At the scalar-relativistic MP2 level, an isolated neutral Be–Co atom pair (lowest electronic state found, relative to the separate atoms) (remark: not checked against measurements; far from CCSD(T), as second order isn't enough) shows an E_int at R = 1 Å of 14.53 eV and an E_int at R = 1.5 Å of -1.334 eV.

According to scalar-relativistic LDA, an isolated neutral Co–Pd atom pair (lowest electronic state found, relative to the separate atoms) (remark: not checked against measurements) has an E_int at R = 0.3 Å of 7921.9 eV, an E_int at R = 0.35 Å of 5319.4 eV, an E_int at R = 0.4 Å of 3688.6 eV, an E_int at R = 0.45 Å of 2640.0 eV, an E_int at R = 0.5 Å of 1939.4 eV and an E_int at R = 0.6 Å of 1022.3 eV.

According to scalar-relativistic LDA, an isolated pair of neutral Sc and W atoms (lowest electronic state found, relative to the separate atoms) (remark: not checked against measurements) has an E_int at R = 0.3 Å of 8761.6 eV, an E_int at R = 0.35 Å of 5842.3 eV, an E_int at R = 0.4 Å of 3996.7 eV, an E_int at R = 0.45 Å of 2789.1 eV, an E_int at R = 0.5 Å of 1995.4 eV and an E_int at R = 0.6 Å of 1091.1 eV.

According to scalar-relativistic LDA, an isolated neutral B–Ga atom pair (lowest electronic state found, relative to the separate atoms) (remark: not checked against measurements) has an E_int at R = 1.4 Å of 2.326 eV, an E_int at R = 1.5 Å of 0.204 eV, an E_int at R = 1.6 Å of -1.158 eV and an E_int at R = 1.8 Å of -2.452 eV.

According to scalar-relativistic PBE0, an isolated pair of neutral S and Re atoms (lowest electronic state found, relative to the separate atoms) (remark: not checked against measurements) has an E_int at R = 0.6 Å of 908.6 eV, an E_int at R = 0.7 Å of 536.5 eV, an E_int at R = 0.8 Å of 327.7 eV and an E_int at R = 0.9 Å of 201.5 eV.

According to scalar-relativistic Hartree-Fock, an isolated pair of neutral Ta and Tl atoms (lowest electronic state found, relative to the separate atoms) (remark: not checked against measurements; lacks spin-orbit coupling, which matters here) has an E_int at R = 1.2 Å of 141.0 eV, an E_int at R = 1.3 Å of 94.18 eV, an E_int at R = 1.4 Å of 63.85 eV, an E_int at R = 1.5 Å of 43.65 eV, an E_int at R = 1.6 Å of 30.05 eV and an E_int at R = 1.8 Å of 14.06 eV.

At the scalar-relativistic CCSD(T) level, an isolated neutral Sc–Xe atom pair (lowest electronic state found, relative to the separate atoms) (remark: not checked against measurements) shows an E_int at R = 0.4 Å of 3526.1 eV, an E_int at R = 0.45 Å of 2572.9 eV, an E_int at R = 0.5 Å of 1916.7 eV, an E_int at R = 0.6 Å of 1078.2 eV, an E_int at R = 0.7 Å of 646.6 eV and an E_int at R = 0.8 Å of 416.6 eV.

According to scalar-relativistic CCSD(T), an isolated neutral Al–Tl atom pair (lowest electronic state found, relative to the separate atoms) (remark: not checked against measurements; lacks spin-orbit coupling, which matters here) has an E_int at R = 1.6 Å of 11.05 eV, an E_int at R = 1.8 Å of 4.468 eV, an E_int at R = 2 Å of 1.275 eV, an E_int at R = 2.2 Å of -0.224 eV and an E_int at R = 2.4 Å of -0.856 eV.

At the scalar-relativistic LDA level, an isolated neutral Ti–Au atom pair (lowest electronic state found, relative to the separate atoms) (remark: not checked against measurements) shows an E_int at R = 0.7 Å of 711.6 eV, an E_int at R = 0.8 Å of 412.7 eV, an E_int at R = 0.9 Å of 247.4 eV, an E_int at R = 1 Å of 151.9 eV, an E_int at R = 1.1 Å of 94.27 eV and an E_int at R = 1.2 Å of 58.61 eV.

At the scalar-relativistic PBE0 level, an isolated neutral P–Pd atom pair (lowest electronic state found, relative to the separate atoms) (remark: not checked against measurements) shows an E_int at R = 1.2 Å of 36.15 eV, an E_int at R = 1.3 Å of 21.57 eV, an E_int at R = 1.4 Å of 12.43 eV, an E_int at R = 1.5 Å of 6.602 eV, an E_int at R = 1.6 Å of 2.888 eV and an E_int at R = 1.8 Å of -0.857 eV.

At the scalar-relativistic r²SCAN level, an isolated neutral In–I atom pair (lowest electronic state found, relative to the separate atoms) (remark: not checked against measurements) shows an E_int at R = 0.35 Å of 9487.1 eV, an E_int at R = 0.4 Å of 6625.6 eV, an E_int at R = 0.45 Å of 4810.7 eV, an E_int at R = 0.5 Å of 3568.6 eV, an E_int at R = 0.6 Å of 2021.1 eV and an E_int at R = 0.7 Å of 1183.7 eV.

At the scalar-relativistic Hartree-Fock level, an isolated neutral Sn–Os atom pair (lowest electronic state found, relative to the separate atoms) (remark: not checked against measurements; lacks spin-orbit coupling, which matters here) shows an E_int at R = 1.1 Å of 195.1 eV, an E_int at R = 1.2 Å of 128.5 eV, an E_int at R = 1.3 Å of 85.33 eV, an E_int at R = 1.4 Å of 57.28 eV, an E_int at R = 1.5 Å of 38.50 eV and an E_int at R = 1.6 Å of 25.51 eV.

At the scalar-relativistic PBE0 level, an isolated pair of neutral Fe and Tl atoms (lowest electronic state found, relative to the separate atoms) (remark: not checked against measurements) shows an E_int at R = 0.8 Å of 460.4 eV and an E_int at R = 0.9 Å of 284.4 eV.

According to scalar-relativistic Hartree-Fock, an isolated neutral C–Hg atom pair (lowest electronic state found, relative to the separate atoms) (remark: not checked against measurements) has an E_int at R = 0.5 Å of 773.7 eV, an E_int at R = 0.6 Å of 436.3 eV, an E_int at R = 0.7 Å of 250.4 eV, an E_int at R = 0.8 Å of 147.8 eV, an E_int at R = 0.9 Å of 90.06 eV and an E_int at R = 1 Å of 56.50 eV.

According to scalar-relativistic r²SCAN, an isolated neutral Cr–Cs atom pair (lowest electronic state found, relative to the separate atoms) (remark: not checked against measurements) has an E_int at R = 2.2 Å of 1.703 eV, an E_int at R = 2.4 Å of 0.718 eV, an E_int at R = 2.6 Å of 0.152 eV, an E_int at R = 2.8 Å of -0.186 eV and an E_int at R = 3 Å of -0.383 eV.

According to scalar-relativistic Hartree-Fock, an isolated neutral O–Ga atom pair (lowest electronic state found, relative to the separate atoms) (remark: not checked against measurements) has an E_int at R = 0.4 Å of 956.9 eV, an E_int at R = 0.45 Å of 672.7 eV, an E_int at R = 0.5 Å of 484.7 eV, an E_int at R = 0.6 Å of 268.7 eV, an E_int at R = 0.7 Å of 159.1 eV and an E_int at R = 0.8 Å of 97.83 eV.